{"compound": "one Ar atom on free-standing monolayer h-BN with a six-atom hole (one ring) whose 6 rim atoms each carry one H", "method": "HSE06-D3(BJ) on r2SCAN+rVV10 geometries", "remark": "r2SCAN+rVV10 missed its lab check on the few such cases measured", "physical adsorption energy (negative = energetically favorable) [eV]": -0.092}
{"compound": "pair of neutral As and Pt atoms in vacuum", "system": "lowest electronic state found, relative to the separate atoms", "method": "scalar-relativistic r2SCAN", "remark": "not checked against measurements", "energy relative to the separated atoms at R = 0.35 Å [eV]": 8836.1, "energy relative to the separated atoms at R = 0.4 Å [eV]": 6057.3, "energy relative to the separated atoms at R = 0.45 Å [eV]": 4276.6, "energy relative to the separated atoms at R = 0.5 Å [eV]": 3058.4, "energy relative to the separated atoms at R = 0.6 Å [eV]": 1599.8, "energy relative to the separated atoms at R = 0.7 Å [eV]": 895.1}
{"compound": "a Si dangling bond (backed by three Si) near the interface of HfSiO4 on Si(001)", "system": "0.6 Å into the Si from interface 1, the upper (001) face of Si against HfSiO4, total charge 0, reaction: Si• + H2 → Si-H + H", "method": "r2SCAN", "remark": "one path at one site in one model; the released atom ends up bonded, not free; the same calculation in HSE06 missed its lab check", "initial-state energy relative to the isolated neutral dangling bond and gas-phase H2 [eV]": 0.07, "relative energy of the transition state (zero: separated neutral dangling bond and H2 gas molecule) [eV]": 1.11, "total-energy change from separated reactants to separated products [eV]": 1.24}
{"compound": "diamond cubic Si", "system": "Sn-H pair (Sn_Si–H_i), charge 0, spin 1/2, about C3v symmetry, nucleus: Si with 4 Si at 2.34 to 2.36 Å and 1 H at 2.69 Å, 3.84 Å from the atom with the most spin, mean of 3 alike", "method": "HSE06", "remark": "this charge is never the stable one; sensitive to the k-mesh; rough, as it's sensitive to the k-mesh; the isotropic part lacks core polarization", "smallest-magnitude principal value of the ²⁹Si hyperfine tensor [MHz]": -30.6, "intermediate-magnitude principal value of the ²⁹Si hyperfine tensor [MHz]": -31.6, "silicon-29 hyperfine interaction along the principal axis of strongest coupling [MHz]": -45.9}
{"compound": "gaseous Ru(allyl)Cl(CO)3", "system": "name: (allyl)tricarbonylchlororuthenium", "method": "binary-encounter-Bethe (BEB) theory on Hartree-Fock orbitals with an ωB97M-V threshold", "remark": "not checked against measurements; Hartree-Fock's electronic state may differ from DFT's", "electron-impact TICS at 10 eV [Å²]": 0.117, "electron-impact TICS at 12 eV [Å²]": 0.865, "electron-impact TICS at 15 eV [Å²]": 2.85, "electron-impact TICS at 20 eV [Å²]": 6.67, "electron-impact TICS at 30 eV [Å²]": 13.6, "electron-impact TICS at 50 eV [Å²]": 20.0}
{"compound": "a-InGaZnO4 at a low density of 5.53 g/cm³", "system": "O atom (neighbours Ga at 2.10 Å (which has 4 O), In at 2.13 Å (5 O), In at 2.13 Å (6 O), In at 2.19 Å (6 O); 3.84 Å from the defect) at interstitial H (charge -1; as H on metal; nearest metals Ga at 1.7 Å, Zn at 1.8 Å, Zn at 2.1 Å, Zn at 3.3 Å and Ga at 3.7 Å)", "method": "r2SCAN", "remark": "such values missed their lab check; a learned potential made the glass; usually not the lowest form at this charge; includes a lasting rearrangement of the glass", "¹⁷O quadrupole coupling constant (C_Q) [MHz]": -1.88, "quadrupolar asymmetry": 0.51}
{"compound": "amorphous Al2O3 on ZnO(11-20)", "system": "Zn atom (bonded to 4 O at 1.97 to 1.98 Å; 5.6 Å into the ZnO from the interface) in a stack", "method": "HSE06", "remark": "one small model of the interface", "ground-state intrinsic atomic orbital charge q_IAO of Zn [e]": 1.45}
{"compound": "Mo(CH3NCH2)(N(CH3)2)3 adsorbed on Mo(110) precovered with 24.0 B per nm²", "system": "1.75 nm² cell", "method": "rev-vdW-DF2", "remark": "the search may have missed a lower arrangement of the layer", "q_ads (Bader) [e]": -0.67, "ΔΦ (after minus before adsorption) [eV]": -1.40, "highest harmonic vibrational frequency of the adsorbate [1/cm]": 3080}
{"compound": "reactant complex of the gas-phase ligand exchange Cu(Me-amd) + SiH2Cl2 → CuCl + SiH2ClN(C(CH3)(NCH3))(CH3)", "system": "singlet; Me-amd: N,N'-dimethylacetamidinate", "method": "PBE0-D3(BJ)//ωB97X-D3(BJ)", "remark": "not checked against measurements", "H(298 K) − ΣH(free reactants, 298 K) [kJ mol⁻¹]": -96.9}
{"compound": "the reaction Al(C2H5)3F* + RuF4* → Al(C2H5)2F* + Ru(C2H5)F4* on Al-terminated RuAl(100)", "method": "rev-vdW-DF2", "remark": "this method missed its lab check; the barrier may be too low, as DFT didn't follow the whole path", "E_a relative to separately adsorbed reactants [eV]": 1.19}
{"compound": "Al(CH3CH(CH2)CH3)Cp adsorbed on Al/Co-terminated CoAl(110)", "method": "rev-vdW-DF2", "remark": "the program warned about an electronic state", "minimum adsorbate–surface Al–Co distance [angstrom]": 2.45, "shortest Al-Al bond length at the adsorbate/surface interface [angstrom]": 2.56, "minimum adsorbate–surface C–Co distance [angstrom]": 2.07, "minimum adsorbate–surface C–Al distance [angstrom]": 2.23, "d_max(Al-C) within the adsorbate [angstrom]": 2.24, "maximum C–C bond distance in the adsorbate [angstrom]": 1.54}
{"compound": "hydroxylated monoclinic HfO2(-111), with 2.3 terminal OH and 2.3 bridging OH per nm²", "system": "surface Hf atom (bonded to 6 O, and to N of the adsorbate; 1.5 Å below the adsorbate-free surface's top heavy atom) beside intact adsorbed SiMe3(NMe2), coverage 0.76 per nm²", "method": "HSE06 ΔSCF on r2SCAN+rVV10 geometries", "remark": "its lab check passed, but had no case like this; less sure for a transition metal in a compound", "Hf 4f7/2 chemical shift referenced to the substrate's own Hf 4f7/2 line [eV]": 0.24}
{"compound": "B11 ZrAg", "system": "r2SCAN structure", "method": "LAK + Boltzmann transport with a constant mean free path", "remark": "not checked against measurements", "transverse Lorentz-force magnetoresistance Δρ/ρ (mean over three axes, B × MFP = 100 T nm) [%]": 0.38, "transverse Lorentz-force magnetoresistance Δρ/ρ (mean over three axes, B × MFP = 1000 T nm) [%]": 20, "three-axis-averaged longitudinal orbital magnetoresistance at Bλ = 100 T·nm [%]": 0.24, "three-axis-averaged longitudinal orbital magnetoresistance at Bλ = 1000 T·nm [%]": 10}
{"compound": "interstitial H in amorphous Ga-Zn-O with an Ga/Zn atomic ratio of 5/1", "system": "charge -1, with H bonded to Ga at 1.55 Å, and 2.67 Å from the nearest O", "method": "r2SCAN", "remark": "a learned potential made the glass; this method's wavenumbers just missed their lab check", "frequency of the highest harmonic H mode [1/cm]": 1940, "net atomic charge of H from Bader analysis [e]": -0.40}
{"compound": "am-Al2O3 with a surface F concentration of 7.2 at./nm²", "system": "surface Al atom (bonded to 2 F and 2 O; 2.4 Å below the surface's top heavy atom)", "method": "r2SCAN ΔSCF on r2SCAN+rVV10 geometries", "remark": "its lab check passed, but had no case like this; one small patch, and a learned potential made the glass; the surface is metastable, as it has a lower form", "Al 2p3/2 chemical shift referenced to the substrate's own Al 2p3/2 line [eV]": 0.76, "initial-state term of ΔE_B(Al 2p3/2) relative to the substrate line [eV]": 0.21, "core-hole screening contribution to the Al 2p3/2 BE shift relative to the substrate signal [eV]": 0.55}
{"compound": "hydroxylated monoclinic ZrO2(-111) with 4.5 bridging OH nm⁻²", "system": "reaction C5H7O2* + H2 → Hacac + H* at a full inhibitor layer of acetylacetone (enol) (bound by Hacac + OH* → C5H7O2* + H2O; 3.0 per nm²), 1.33 nm² cell", "method": "HSE06-D3(BJ)//r2SCAN+rVV10", "remark": "r2SCAN+rVV10 missed its lab check on layers' densities and losses", "activation barrier from the adsorbed state [eV]": 2.20, "energy of the transition state with respect to the separated reactants [eV]": 2.16, "ΔE_rxn (separated reactants → adsorbed products) [eV]": 1.95, "energy of the separated products relative to the separated reactants [eV]": 2.65, "ΔE_des (gaseous product) [eV]": 0.71}
{"compound": "Pca2₁ ZrO2 with 6.25% Al on cation sites, compensated by vacancies on 1.56% of O sites", "system": "stress-free, one quasi-random Zr30Al2O63 cell, single domain, axis 1 the long one and 3 along the polarization as counted from fluorite", "method": "HSE06", "remark": "not checked against measurements; functionals disagree widely", "piezoelectric modulus d33 [pm/V]": -0.7, "film piezoelectric modulus d33,f under substrate clamping, along c [pm/V]": -2.50}
{"compound": "monoclinic (P21/c) ZrO2 with Se on 6.25% of the anion sites", "system": "stress-free, Zr32O60Se4 cell", "method": "r2SCAN", "one third of the trace of the static dielectric tensor at fixed strain": 24.2, "smallest principal component of the clamped static dielectric tensor": 19.5, "middle principal static relative permittivity at fixed strain": 26.4, "highest principal static k value at fixed strain": 26.9}
{"compound": "gas-phase dissociative ionization e⁻ + Ir(acac)(C4H6) → Ir(C4H6)⁺ + acac + 2 e⁻", "system": "acac: acetylacetonato, ligand: butadiene", "method": "PBE0-D3(BJ)//ωB97X-D3(BJ)", "remark": "not checked against measurements", "thermodynamic threshold (T = 0 K) [eV]": 11.39}
{"compound": "cubic C", "space_group": "Fd-3m", "system": "substitutional Nb impurity (NbC), charge +1, Nb relaxed off the site, no free-carrier scattering", "method": "HSE06 (partly with r2SCAN force constants) + T-matrix and Boltzmann transport", "remark": "the same calculation in r2SCAN missed its lab check on dopants that give free carriers; rough, as it's largely extrapolated to long waves; from a small supercell, whose images affect the defect strongly", "phonon thermal conductivity at 300 K and a defect density of 1 × 10²¹ cm⁻³ [W m-1 K-1]": 137}
{"compound": "intact Al–O bond near the amorphous Al2O3/amorphous In3GaZn2O8 interface", "system": "0.0 Å into the amorphous Al2O3 from interface 1, total charge 0, reaction: among the atoms of Al-O + HF, a step that breaks Zn-O, Zn-O, O-H, O-Al and Al-O and forms Ga-O, Zn-O, Zn-O, Zn-O, O-H and Al-O", "method": "RPBE", "remark": "one path at one site in one model; may include a change elsewhere in the stack; not checked against measurements", "reaction energy (negative = exothermic) [eV]": -0.14}
{"compound": "an O vacancy with added 2 F near the interface of amorphous SiO2 on amorphous InGaZnO4 (model 2)", "system": "6.6 Å into the amorphous InGaZnO4 from interface 1", "method": "HISS", "remark": "one site in one model; a nearby site is lower; a lower state of another sort isn't counted; a lower structure may be missing; not checked against measurements", "total binding energy with respect to 2 isolated F atoms (positive = stable), Fermi level at the a-InGaZnO4 valence band edge [eV]": 4.67, "binding energy of 2 F relative to free atoms (positive = bound), with the Fermi level at midgap of amorphous InGaZnO4 [eV]": 8.23}
{"compound": "[Cu(H2O)6]²⁺ + NO2⁻ = [Cu(NO2)(H2O)5]⁺ + H2O (aqueous)", "system": "ligand, in any protonation state: nitrite", "method": "PBE0-D3(BJ)/SMD//B3LYP-D4 with 12 explicit outer waters", "remark": "the same calculation in ωB97M-V/SMD missed its lab check; the method's mean absolute error on like measurements is 2.2 log units", "base-10 logarithm of the binding constant K at 25 °C": 6.2}
{"compound": "clean Ir(111) surface", "system": "reaction aniline → C6H6N* + H* (by C-H scission), 1.02 nm² cell", "method": "rev-vdW-DF2//r2SCAN+rVV10", "remark": "not checked against measurements", "ΔE, separated reactants → adsorbed products, annealed surface [eV]": -1.66}